Computed values

At the DFT-r2SCAN level, the (110) facet of triclinic Bi₂MnFeO₆ (P1) (remark: may be polar) shows a surface energy of 0.61 J/m2.
At the Boltzmann equation in r2SCAN level, monoclinic Mg₂Mn(CN₂)₃ (C2/m) shows a share of the lattice thermal conductivity that is tunnelling between modes at 300 K by the Boltzmann equation in r2SCAN of 5.00 % and a mean width of the phonons, as a share of their frequency, at 300 K by the Boltzmann equation in r2SCAN of 1.60 %.
According to DFT-r2SCAN, trigonal DyCu₂P₂ (P3̄m1) has a volume of 16.7 Å³/atom.
According to G0W0@PBEsol, trigonal TlSb₂O₆ (P3̄1m) (start: PBEsol) has a quasiparticle weight Z at the Fermi level by G0W0 from PBEsol of 0.58, a narrowing of the bands at the Fermi level by G0W0 from PBEsol of -9 % and an occupied bandwidth by G0W0 from PBEsol of 11.67 eV.
According to DFT-r2SCAN, the (112̄2) facet of AlB2-type CaSi₂ has a surface energy of 0.48 J/m2.
According to DFT-r2SCAN, Hf2TiGeO8 (I-42m) has an energy of formation of -3.10 eV/atom.
According to DFT-HSE06, hexagonal CrMoSe₂S₂ (P6̄m2) has a theoretical least direct gap of 0.78 eV.
According to DFT-r2SCAN, the (112̄1) facet of trigonal Ta₂N (P3̄1m) has a work function of 4.18 eV.
According to DFT-r2SCAN, rhombohedral Ga₃SiAs₃ (R3) (no spin) has a theoretical least direct gap of 1.23 eV.
At the DFT-r2SCAN level, rhombohedral K₃Sr₂P (R3̄m) shows a shear modulus of 4 GPa and a Young's modulus of 9 GPa.
At the DFT-r2SCAN level, tetragonal SnI₂ (P4₂/mnm) shows a density of 4.64 g/cm³, an energy above competing phases of 41 meV/atom and a cohesive energy of 2.40 eV/atom. In the lab, SnI2 (C2/m) shows a density of 5.28 g/cm³ (298 K) and a cohesive energy of 2.27 eV per atom (heats of formation).
At the DFT-r2SCAN level, tetragonal Ti₄ON₄ (I4/m) shows a shear modulus of 169 GPa and a Young's modulus of 415 GPa.